Calculated properties

I2Br (space group C2) (-1% uniaxial strain along [100]) was studied in DFT (LDA), where its calculated VBM–CBM gap equals 1.00 eV.

Within hybrid DFT (HSE06), TiVCr2N4 (space group Pmmm) (at 4 GPa) (remark: doubtful) is found to have a calculated VBM–CBM gap of 0.00 eV.